Simulation summary

We ran r²SCAN+D4+SOC on the (110) RaF2 surface (space group No. 225) (9.0 Å thick) and found that its electron affinity is 0.58 eV.

We ran BLYP on the (100) ordered Cd0.2Hg0.8Se0.6Te0.4 surface (space group No. 44) (8.9 Å thick) and found that its electron affinity is 4.39 eV.

When a two-dimensional (2D) nanosheet of VSnS4 (space group No. 13) (1L) is calculated with rVV10, the electron affinity is 6.02 eV.

When the (001) ordered Si0.5Ge0.5 surface (space group No. 51) (16.6 Å thick hydrogen-passivated film) is calculated with r2SCAN, the electron affinity is 3.69 eV.

When the (010) ScInZnSe3 surface (space group No. 11) (7.7 Å thick) is calculated with HSE06, the electron affinity is 3.20 eV.

We ran HSE12 on the (010) β-SrHN surface (3.9 Å thick) and found that its electron affinity is 1.30 eV.

We ran PBEsol on the (11-20) AuAlS2 surface (space group No. 166) (12.3 Å thick) and found that its electron affinity is 4.24 eV.

We ran HSE12 on a sheet of WSTe (space group Pmma) (1 layer) and found that its electron affinity is 3.42 eV.